Simulation summary

Within r2SCAN+rVV10, BaCdCl4 (P4/nbm, #125) is found to have an effective mass of conduction electrons within the a–b plane of 0.63 m_0 and an electron effective mass along c of 0.43 m_0.
K3PmY2Te6 (C2/m, #12) was studied in r2SCAN+rVV10, where its effective mass of electrons along the crystallographic b axis equals 0.43 m_0, its me* along a equals 0.43 m_0 and its effective mass of electrons along the ab-plane normal equals 0.74 m_0.
Within r2SCAN+rVV10, Tl2(HF2)F (Immm, #71) is found to have an electron effective mass along c of 0.53 m_0, an effective mass of electrons along the crystallographic b axis of 0.54 m_0 and a me* along a of 0.73 m_0.
Within r2SCAN+rVV10, LaCuSe2 (P2/m) is found to have an electron effective mass at 15° from the a axis of 0.37 m_0, an electron effective mass at 15° from c* of 0.62 m_0 and an effective mass of electrons along the crystallographic b axis of 0.79 m_0.